one palladium atom on an unsupported 1T-ZrS2 monolayer with two sulfur vacancies, one on each side, at the closest possible distance, transition-state structure for through-plane migration across the sheet; r2SCAN+rVV10 (remark: the spin state depends on the k-mesh); Hirshfeld moment of Pd 0.02 μB; net spin moment 0 μB